First-principles data

hexagonal La₂O₃ [P3̄m1, no. 164], titanium replacing lanthanum, N↑ − N↓ equivalent to 0 μB at q = -1 and 1 μB at q = -2
functional: HISS
remark: the spin is unsure; a lower electronic state was found
mass-weighted displacement ΔQ between charge states -1 and -2: 2.84 amu^½ Å
max. atomic displacement, -1/-2: 0.29 Å

monoclinic ZrO2 [P21/c], Y on Zr's site next to Y on Zr's site, in its lowest form at each charge
functional: hybrid DFT (HSE06)
remark: the pair may not be bound; not checked against measurements
relaxation volume at charge -2, Fermi level at the top of the valence band: 13.4 Å³
relaxation volume in charge state -2 with the Fermi level at the conduction band minimum: 14.6 Å³
dΔE_f/dε for (001) in-plane biaxial strain (positive in tension), q = -2, εF = 0 at the VBM: -303 meV/%
strain coefficient of the formation energy for uniaxial stress along [100], tension positive, charge state q = -2, EF = VBM: -143 meV/%

hydroxylated m-HfO₂(1̄11) with 2.3 terminal OH, 2.3 bridging OH and 2.3 H₂O per nm², C atom (bonded to H and 2 C; one of 5 alike) of intact adsorbed aniline, surface coverage 0.76 nm⁻²
functional: PBEsol ΔSCF on r2SCAN+rVV10 geometries
remark: not checked against measurements
C 1s binding energy shift referenced to the C bonded to H and 2 C in gas-phase C6H5NH2, average of 5 such atoms: -0.11 eV

planar-constrained hexagonal h-AlN with 4.17% of the cations replaced by B and 4.17% by Y, no applied stress, one SQS realization with cell contents Al₄₄B₂Y₂N₄₈
functional: DFT (PBEsol)
remark: not checked against measurements
energy relative to the wurtzite phase: 225.7 meV per formula unit

2H-WS₂ (P63/mmc) with a substitutional Mn_W density of 7.7×10²⁰ cm⁻³ (4.17% of the W sublattice), bulk layered host, neutral dopants in periodic supercell geometry, lattice held at undoped r2SCAN+rVV10 values, site sym. mm2, w/o SOC
functional: r2SCAN on r2SCAN+rVV10 geometries
remark: not checked against measurements; another form is close in energy, and other methods may prefer it; the valence band edge is ill-defined
computed Ē_IB,maj − E_VBM of the lowest in-gap impurity band: 0.12 eV
computed lower band edge of the lowest impurity band in the majority-spin channel inside the gap, above the valence-band top: 0.06 eV
computed top of the lowest impurity band in the majority-spin channel in the band gap, measured from the valence band maximum: 0.16 eV
occupation of the lowest majority-spin impurity-derived band between the VBM and CBM: 100 %
Mn weight of the lowest majority-spin impurity band in the band gap: 17 %
percentage of the lowest majority-spin in-gap impurity band on the neighbors of Mn: 14 %

amorphous 1:3:6 indium-gallium-zinc oxide, Zn atom (bonded to 4 O; 3.97 Å from the defect) at interstitial H (charge +1; as a hydroxyl; nearest metals Zn at 2.3 Å, Ga at 2.5 Å, Ga at 2.6 Å, Zn at 2.7 Å and Ga at 3.1 Å)
functional: DFT (r2SCAN)
remark: such values missed their lab check; a learned potential made the glass
electric quadrupole interaction constant C_Q(⁶⁷Zn): 22.6 MHz
quadrupolar asymmetry parameter ηQ: 0.51

amorphous In-Zn mixed oxide with a molar In-to-Zn ratio of 5:1, O atom (bonded to 3 In; 2.11 Å from the defect) at interstitial H (charge +1; as a hydroxyl; nearest metals In at 2.5 Å, In at 2.6 Å, In at 2.7 Å, In at 2.8 Å and In at 3.2 Å)
functional: LAK on r2SCAN geometries
remark: such values missed their lab check; a learned potential made the glass; the sign means little, as η is near 1
¹⁷O quadrupole coupling C_Q (eQV_zz/h): 2.53 MHz

amorphous SiO₂ surface with 4.1 fluorine atoms per square nanometer, etch step (*O)3SiF + COF2(g) → (*O)2SiF2 + *OCOF (COF2 breaking the Si-O back bond), Si site, starting coordination 1 F (1.56 Å) + 3 O (1.61, 1.62, 1.64 Å), rupture of the 1.64 Å bond, lateral cell area 1.45 nm²
functional: r2SCAN+rVV10
remark: one patch of a glass that a learned potential made; one site of one small amorphous model; the surface is metastable, as it has a lower form
final-state length of the newly formed Si–F bond: 1.57 Å
final-state length of the newly formed O–C bond: 1.32 Å